Simulation summary

r2SCAN+rVV10 run on monoclinic LaAcTh2Sb4 in P2/m finished: permittivity at 633 nm (ε1) = 11, permittivity at 633 nm (ε2) = 6.3